{"compound": "amorphous WO3 with 4.1 OH per nm² (a model of tungsten's native oxide)", "system": "reaction [C5H13O2Si]* + Ru(tmm)(CO)3 → [C5H13O2Si]Ru(tmm)(CO)2* + CO (Ru(tmm)(CO)3 = tricarbonyl(trimethylenemethane)ruthenium) at a full inhibitor layer of trimethoxy(propyl)silane (bound by Si(nPr)(OMe)3 + H* → SiC5H13O2* + CH4O; 2.0 per nm²), 1.46 nm² cell, gas at 10 Pa", "method": "transition-state theory on HSE06-D3(BJ)//r2SCAN+rVV10", "remark": "not checked against measurements; an unconfirmed saddle; one patch of a glass that a learned potential made; with estimated vibrations", "common logarithm of the forward reaction rate coefficient (per second, from the adsorbed state) at 250 °C": -6.4}
{"compound": "amorphous Al2O3 with 7.2 OH per nm²", "system": "reaction O-[C5H15N2Si]* + MoO2Cl2 → O-MoO2Cl* + [C5H15N2Si]Cl at a full inhibitor layer of tris(dimethylamino)(methyl)silane (bound by SiMe(NMe2)3 + H* → SiC5H15N2* + C2H7N; 1.8 per nm²), less one molecule per cell,, 1.11 nm² cell, gas at 10 Pa", "method": "transition-state theory on HSE06-D3(BJ)//r2SCAN+rVV10", "remark": "not checked against measurements; an unconfirmed saddle; one patch of a glass that a learned potential made; the slab has a lower form; with estimated vibrations", "common logarithm of the forward reaction rate coefficient (per second, from the adsorbed state) at 400 °C": 4.5}
{"compound": "clean (110) facet of W", "system": "reaction [C2H3O2]* + HfCpCl3 → Cl* + [C2H3O2]Hf(C5H5)Cl2* (HfCpCl3 = trichloro(cyclopentadienyl)hafnium) at a full inhibitor layer of acetic acid (bound by AcOH → C2H3O2* + ½ H2; 7.4 per nm²), 1.48 nm² supercell, gas pressure 10 Pa", "method": "transition-state theory on rev-vdW-DF2//r2SCAN+rVV10", "remark": "not checked against measurements; from a constrained structure, not a true saddle; with estimated vibrations", "common logarithm of the forward reaction rate coefficient (per second, from the adsorbed state) at 250 °C": -33.4}
{"compound": "a-Si3N4 slab terminated by NH2 (4.3 nm⁻²) and NH (4.3 nm⁻²)", "system": "reaction N-[C3H7Cl2Si]* + Ru(EtCp)2 → N-Ru(EtCp)* + [C3H7Cl2Si]EtCp (Ru(EtCp)2 = bis(ethylcyclopentadienyl)ruthenium) at a full inhibitor layer of trichloro(propyl)silane (bound by Si(nPr)Cl3 + H* → SiC3H7Cl2* + HCl; 2.6 per nm²), 1.16 nm² supercell, gas pressure 10 Pa", "method": "transition-state theory on ωB97M-V//r2SCAN+rVV10", "remark": "not checked against measurements; from a constrained structure, not a true saddle; its edge-sharing tetrahedra may be unusually reactive; one patch of a glass that a learned potential made; the slab has a lower form; with estimated vibrations", "common logarithm of the forward reaction rate coefficient (per second, from the adsorbed state) at 250 °C": -48.1}